Computed values

At the GGA-PBEsol level, the neutral point defect Ti$_{Nb}$ in TiNbCSn (space group P$\bar{3}$m1) (32-site supercell, all Δμ = 0 relative to the elemental phases) shows a formation energy E$_f$ of -0.7 eV.
At the HSE06 hybrid DFT level, a (101)-oriented slab of Fe$_4$CoSi (slab thickness of about 11 Å, indexed in the ordered cell, Fe atoms nearest the surface replaced with Mn) shows a calculated band gap of 0.0 eV.
At the HISS level, CsGeBrI$_2$ (space group P1) shows a calculated largest gap near E$_F$ of 1.764 eV and a calculated energy of the lowest unoccupied state relative to the highest occupied state of 1.764 eV.
According to rMS-RPBEl, a neutral Nb vacancy (site 2 of 2) in HfNb2TiO8 (space group Pmm2) (24-atom cell, from the pure elements) (remark: doubtful: it includes the strain energy of another functional's geometry) has a formation energy E$_f$ of 4.1 eV.
At the DFT-LDA level, the (11-20) surface of CsNiBr3 (space group P63/mmc) (7.4 Å film) shows a largest local magnetic moment (spin contribution) of 1.338 μ_B.
According to HSE06 hybrid DFT, the HfTiSi (100) surface (space group P4/nmm) (11.2-Å-thick slab) has a work function of 4.0 eV.
At the vdW-DF level, the point defect Ag$_{Si}$ in titanium disilicide (space group P3$_2$12) (substituted fraction x = 1/18) (remark: doubtful: it includes the strain energy of another functional's geometry) shows an energy of substitution of 2.1 eV.
According to HSE06 hybrid DFT, PbBiO2Cl (space group P21/m) has a lattice parameter along the a axis of 5.648 angstrom, a cell parameter along the b axis of 5.581 angstrom and a c-axis lattice parameter of 6.904 angstrom.
At the HSE06 hybrid DFT level, Cl substituting for H (site 1 of 3) in FrRb4H5 (space group Immm) (1 in 15) shows an energy of substitution of -3.6 eV.
According to PET-OMAD-S (machine-learned potential), the VCuAl (100) surface (space group P4/nmm) (7.6-Å-thick slab) has a surface formation energy of 2.2 J/m2.
According to HSE06 hybrid DFT, the Hf$_2$MoPd (110) surface (space group Fm$\bar{3}$m) (4.6-Å-thick slab) (remark: doubtful) has a density of states within about 0.2 eV of the Fermi energy of 0.515 states/eV per atom.
At the r²SCAN+SOC level, Ti substituting for Hf in Hf2Zr7 (space group P-62m) (1 in 6) shows a density of states within about 0.4 eV of the Fermi energy of 1.048 states/eV per atom.
At the r²SCAN+rVV10 level, the (110) surface of K3Sb2 (space group C2/c) (12.9 Å film) shows a density of states within about 0.2 eV of the Fermi energy of 0.697 states/eV per atom.
According to r2SCAN meta-GGA, Mg$_2$Pd$_2$In$_3$ (space group C2/m) has a calculated band gap of 0.0 eV.
At the HSE03 level, the point defect Cd$_{In}$ (site 3 of 3) in Ba$_2$Mg$_3$In$_4$Al (space group P$\bar{4}$m2) (substituted fraction x = 1/16) shows a density of states within about 0.4 eV of the Fermi energy of 0.405 states/eV per atom.
According to rVV10, a two-dimensional crystal of GeSbTe$_3$ (space group R$\bar{3}$) (N = 2 layers) has an ionization potential (IP) of 5.0 eV.